First-principles data

Compound	Symmetry	System	Theory	Shortest Rh–As separation, defect charge -2 [Å]	off-center distance of the Rh dopant, charge state -2 [Å]
InAl3As4	P-43m	Rh on In's site, an ordered alloy	DFT-r2SCAN	2.43	0.18